Within DFT-HSE06, PbBi₂SnO₆ (space group #146) is found to have a min. optical phonon freq. at Γ (imag. as negative) of 66.76 cm-1.
VRuGe (space group P-6m2) was studied in HSE12s, where its min. optical phonon freq. at Γ (imag. as negative) equals 67.07 cm-1.
Within DFT-HSE06, PtNi₂Ge₃ (space group #123) is found to have a min. optical phonon freq. at Γ (imag. as negative) of 30.25 cm-1.
Na₂CdZrO₄ (space group #82) was studied in MACE-MPA-0 (machine-learned potential), where its min. optical phonon freq. at Γ (imag. as negative) equals 111.1 cm-1.
Within DFT-PBEsol, Mg₃Zn₃S₂Se₄ (space group #8) (uniaxial [010] strain of -1%) is found to have a min. optical phonon freq. at Γ (imag. as negative) of 49.00 cm-1.
Within DFT-PBEsol, Y2ZnFe3 (space group R-3m) is found to have a min. optical phonon freq. at Γ (imag. as negative) of 115.6 cm-1.
Within PET-OMat-S (machine-learned potential), Hg3Se2Te (space group Pmm2) is found to have a min. optical phonon freq. at Γ (imag. as negative) of 17.46 cm-1.
Within DFT-r2SCAN, InGa₃Al₂Sb₆ (space group #21) is found to have a min. optical phonon freq. at Γ (imag. as negative) of 51.51 cm-1, a mean κ_lat (T = 300 K) of 19.28 W/(m K) and a direction-averaged lattice contribution to the thermal conductivity at 300 K with every element isotopically pure of 19.50 W/(m K).